InF<sub>3</sub> (indium trifluoride) (space group C2/m) by a fit to the RPA's screening (on r2SCAN's bands) → inverse screening radius 1.40 Å⁻¹
Cd1 Cu1 O4 V1 (space group Cmcm) by a fit to the RPA's screening (on r2SCAN's bands) → inverse screening radius 1.37 Å⁻¹